Simulation summary

compound, symmetry, system, theory, remark, formation energy with Fermi level in mid gap [eV], most stable charge with Fermi level in mid gap [e]
rutile TiO2, P42/mnm, "Y incorporated on the Ti sublattice, chemical potentials referenced to the elemental phases", rev-vdW-DF2 with HSE06 band edges, not checked against measurements, 0.62, -1
zinc-blende BP, F-43m, "Mo on B's site, with the pure elements as reservoirs", r²SCAN with HSE06 band edges, not converged with the cell's size; not checked against measurements, 5.00, 0.00